Simulation summary

Zr2CO in R-3m by r²SCAN+rVV10 => E$_{form}$ -2.04 eV per atom
B-Ta$_{2}$O$_{5}$ by HSE06 => E$_{form}$ -2.93 eV per atom; vs measured: Ta2O5 (phase not stated): formation enthalpy = -2090.9 kJ/mol (298 K)